When an unsupported 6-cation-layer ZrO₂ (1̄11) slab cleaved from the monoclinic P21/c phase (bare, doped with 1 Nb for Zr and 1 N for O per 44 Å² cell, dopants in the middle layers) is calculated with PBEsol on r²SCAN+rVV10 geometries (remark: not checked against measurements), the Nb doping energy relative to monoclinic NbON as reactant and monoclinic ZrO₂ as product is 0.556 eV per Nb and the vacuum-level step change abs(ΔE_vac(doped) − ΔE_vac(undoped)) is 0.04 eV.